Computed values

Calculations on intermetallic Mg6AuZn in I4/mmm, no. 139 with DFT-r2SCAN yield a lattice parameter along the a axis of 4.574 angstrom, a c of 15.28 angstrom, a ρ_calc of 4.241 g/cm^3 and an average nearest-neighbour interatomic distance of 2.896 angstrom.
Calculations on hafnium tantalum gallium carbide (HfTaGaC) in P-3m1, no. 164 with RPA@r2SCAN yield a formation enthalpy of -0.70 eV per atom.